## Mo₃SnS₆Se₂ (P3m1, #156)
HSE06+D3(BJ) results
enthalpy of formation: -0.72 eV per atom

## Sc₂SeP (R-3m, #166)
AM05 results
enthalpy of formation: -1.66 eV per atom

## CdAs2 (I4122)
RPA@r2SCAN results
enthalpy of formation: -0.11 eV per atom
expt.: formation enthalpy = -17.5 kJ/mol (tetragonal, 298 K)

## HfNbGe2 (R-3m)
TPSS results
enthalpy of formation: -0.38 eV per atom

## FrAu₃S₂ (P-3m1, #164)
DFT-r2SCAN results
enthalpy of formation: -0.57 eV per atom

## CsKWO₂F₄ (Cm, #8)
r2SCAN+D3(BJ)-ATM results
enthalpy of formation: -2.76 eV per atom

## LiYSn₂ (I4/mmm, #139)
r2SCAN+D3(BJ)+SOC results
enthalpy of formation: -0.59 eV per atom

## Ca₃ZnAg₂ (P4/mmm, #123)
DFT-HSE06 results
enthalpy of formation: -0.23 eV per atom

## SrIrFeB₂ (I-4m2, #119)
DFT (LDA) results
remark: doubtful: it includes the strain energy of another functional's geometry
enthalpy of formation: -0.39 eV per atom

## SrSnO₂ (Pmmn, #59)
DFT-PBEsol results
enthalpy of formation: -2.03 eV per atom

## Mg₂LiTlSe₄ (Cm, #8)
MACE-MPA-0 (machine-learned potential) results
enthalpy of formation: -0.94 eV per atom

## Hg₃ZnSTe₃ (R3m, #160)
r2SCAN+D4 results
enthalpy of formation: -0.26 eV per atom

## Rh2CuAl3 (P4/mmm)
DFT-HSE06 results
remark: doubtful: it includes the strain energy of another functional's geometry
enthalpy of formation: -0.98 eV per atom

## Cs₂InCl₅ (I4mm, #107)
r2SCAN+D4 results
enthalpy of formation: -1.93 eV per atom

## Ta₆Nb (R-3, #148)
DFT-HSE06 results
enthalpy of formation: -0.01 eV per atom

## Mg₃Y₆CuNi₂ (Cmmm, #65)
DFT-PBEsol results
enthalpy of formation: -0.21 eV per atom